[transition-state theory on optB88-vdW//r2SCAN+rVV10] bare TiN(100), bis(N,N'-diisopropylacetamidinato)manganese adsorbed on a full inhibitor layer of aniline (bound by aniline → C6H6N* + ½ H2; 4.5 per nm²), 1.78 nm² cell (remark: not checked against measurements; with estimated vibrations): log10 of the rate constant of molecular desorption in s⁻¹ (150 °C) = 10.2, log10 of the rate constant of molecular desorption in s⁻¹ (250 °C) = 12.2
[transition-state theory on ωB97M-V//r2SCAN+rVV10] amorphous WO₃ with an OH density of 4.1 nm⁻², as a model of native W oxide, MoO2Cl2 adsorbed on a full inhibitor layer of butylphosphonic acid (bound by BuPO3H2 + OH* → PC4H10O3* + H2O; 1.4 per nm²), slab cell with a surface area of 1.46 nm² (remark: not checked against measurements; one patch of a glass that a learned potential made; with estimated vibrations): log10 of the rate constant of molecular desorption in s⁻¹ (250 °C) = 12.4